Task: estimate the DFT-r2SCAN result for B2O7Ti2 [C2/c].
Answer: magnetic moment per atom 0.00 Bohr magnetons per atom

Q: What does DFT-r2SCAN give for a (0001)-oriented surface of MgNb2O6 [P-3]?
A: The surface energy per unit area is 0.61 J/m².

Task: estimate the DFT-r2SCAN result for GaGe2Zr [Cmcm].
Answer: bulk modulus B_0 106 GPa

Task: estimate the DFT-r2SCAN result for the (110) surface of SrZn11 [I41/amd].
Answer: work function Φ 3.67 eV

Task: estimate the DFT-r2SCAN result for Ca4ClIIr2Mg [I4/mcm] (remark: the magnetic order is undecided).
Answer: magnetic moment per atom 0.05 Bohr magnetons per atom

Task: estimate the learned potential, on a structure that it relaxed and DFT didn't result for a (0 1 0)-oriented surface of Hg2PdPt [Cmcm] (slab: large).
Answer: ΔE_H* (MLFF energy and relaxation, not DFT-relaxed) -0.29 eV, ΔE_S* (MLFF energy and relaxation, not DFT-relaxed) -0.56 eV and adsorption energy of H relative to that of S from a machine-learned potential, on a structure relaxed with that potential rather than DFT 0.27 eV

Task: estimate the DFT-r2SCAN result for a (0 0 1)-oriented surface of GaNb2O5 [P2_1/m].
Answer: ionization potential 4.07 eV

Task: estimate the DFT-r2SCAN result for perovskite YGaO3 [Pnma].
Answer: D_calc 6.24 g/cc and energy above the convex hull of competing phases 33 meV atom⁻¹

Q: What does G0W0 with the Bethe-Salpeter equation (from r2SCAN) give for HgPdO2 [P21/c] (remark: estimated for the indirect exciton, with the direct one at 1.97 eV)?
A: The calculated optical gap E_opt from G_0W_0 plus the Bethe-Salpeter equation is 1.67 eV.

Task: estimate the DFT-r2SCAN result for a (0001)-oriented surface of K2O13W4 [P-3].
Answer: surface energy per unit area 0.56 J/m²

Task: estimate the DFT-r2SCAN result for Sc2SeTe [R-3m].
Answer: modulus of rigidity 37 GPa and elastic modulus 95 GPa

As measured, CV2 (phase not stated) has a formation enthalpy of -146 kJ/mol, or -0.504 eV/atom (298 K).
Task: estimate the DFT-PBEsol result for CV2 [P-3m1].
Answer: heat of formation -0.53 eV atom⁻¹